Computed values

YScPd₂Ga₂ (space group P-3m1, No. 164) by vdW-DF3-opt1 → average DOS within approximately ±0.2 eV of the Fermi level 0.597 states/eV per atom
FePt₅ (space group C2/m, No. 12), Co_Pt (site 2 of 3), 1 of 40 replaced by DFT (PBEsol) (remark: doubtful: the cells may be in different spin or electronic states, so their differences needn't come from the stated change) → spin polarization P close to the Fermi level -3.43 %, net spin magnetisation per cell 2.989 Bohr magnetons
ScNiSi₃ (space group Cmmm, No. 65), neutral Va_Si (site 3 of 3), 50 atoms per supercell by DFT (PBEsol) → average DOS within approximately ±0.4 eV of the Fermi level 0.306 states/eV per atom
ScZrN2 (space group P4/mmm), W substituting for Sc, 25% W by r2SCAN meta-GGA → average DOS within approximately ±0.4 eV of the Fermi level 0.288 states/eV per atom
Cu₂CdSiSSe₃ (space group Cm, No. 8), (010) facet, t_film = 4.0 Å by DFT (PBEsol) → calculated smallest direct gap 1.949 eV
Ti₃MoC₃ (space group Cmcm, No. 63), (001) facet, t_film = 6.4 Å by HSE06 hybrid DFT → calculated energy gap 0.00 eV
1T-TaS₂ (space group P-3m1, No. 164), Y_Ta, 1 of 9 replaced by r2SCAN meta-GGA (remark: doubtful: it includes the strain energy of another functional's geometry) → ΔE_sub -1.72 eV
SrSnO₃ (space group Imma, No. 74), Ir_Sn, 1 of 6 replaced by PBE0 → net spin magnetisation per cell 1 Bohr magnetons, largest on-site spin moment 0.590 Bohr magnetons
Au2Ag3 (space group C2/m), (001) surface, 9.1 Å film by EAM (force field) → surface formation energy 1.12 J/m2
CaTeO₄ (space group I4₁/a, No. 88), neutral Caᵢ, 24-atom simulation cell, with respect to the elemental phases by MACE-MPA-0 (machine-learned potential) → ΔEf -2.82 eV
ordered Rb₀.₅K₀.₅CdAs (space group P-3m1, No. 164) by HSE06 hybrid DFT → ΔHf -0.47 eV atom⁻¹
LiCuAg₂ZrSe₄ (space group P-42m, No. 111) by SevenNet-0 (machine-learned potential) (remark: doubtful: the cell and its end members may not have kept one structure) → mixing energy relative to LiAg₃ZrSe₄ and LiCu₃ZrSe₄ in the P-43m structure -14.80 meV/atom
La₄Zn₃Si₅ (space group P-6m2, No. 187), Cu_Zn (site 1 of 2), 1 of 9 replaced by optB88-vdW (remark: doubtful: it includes the strain energy of another functional's geometry) → ΔE_sub 0.13 eV
D03 Fe₃Ge by PBEsol+DMFT → maximum long-time d-shell magnetic moment in the paramagnetic phase 2.406 Bohr magnetons, max. d-shell μ_inst 2.648 Bohr magnetons
RbK2I3 (space group P-3m1), (10-10) surface, 13.1 Å film by HSE06 hybrid DFT → avg. NN distance rNN 3.425 Å, slab thickness between the outermost nuclei 11.73 Å, separation of the closest pair of atoms 3.290 Å
Ta4Cr3WN4 (space group I4mm) by DFT (PBEsol) → average DOS within approximately ±0.4 eV of the Fermi level 0.344 states/eV per atom, isotropic shear modulus μ (Hill approximation) 188.6 GPa, E_Hill 475.0 GPa, highest Γ-point phonon frequency of the simulation cell 604.2 cm⁻¹, mixing energy relative to TaCrN and TaWN in the P4/nmm structure 5.905 meV/atom, Voigt-Reuss-Hill Poisson ratio ν_VRH 0.259
Ti (space group C2/m, No. 12) by DFT (PBEsol) → average DOS within approximately ±0.4 eV of the Fermi level 1.425 states/eV per atom
GdNbO4 (space group I41/a), (101) surface, 9.4 Å film by HSE06 hybrid DFT → net spin moment 1.17 μ_B/atom
CrSbSe (space group P2₁3, No. 198) by r2SCAN meta-GGA → mean atomic volume 21.9 Å³/atom
Ni₂Cu (space group C2/c, No. 15), (001) facet, t_film = 4.0 Å by HSE06 hybrid DFT (remark: doubtful: the cells may be in different spin or electronic states, so their differences needn't come from the stated change) → net spin moment 0.66 μ_B/atom
CrSeI (space group Pmmn), sheet, 3 layers by r2SCAN meta-GGA → net spin moment 1.00 μ_B/atom
L12 ScAl3 (space group Pm-3m), neutral Sc-on-Al antisite, 32-atom cell by rSCAN → average DOS within approximately ±0.4 eV of the Fermi level 0.353 states/eV per atom
Ga₂V₂O₇ (space group C2/m, No. 12), (110) facet, t_film = 14.6 Å by HSE06 hybrid DFT (remark: doubtful: the cells may be in different spin or electronic states, so their differences needn't come from the stated change) → ionization potential (IP) 5.54 eV
Ba₂Au₄Zn₃Ga (space group P-4m2, No. 115), neutral Va_Zn (4-fold site), 30 atoms per supercell by HSEsol → average DOS within approximately ±0.4 eV of the Fermi level 0.415 states/eV per atom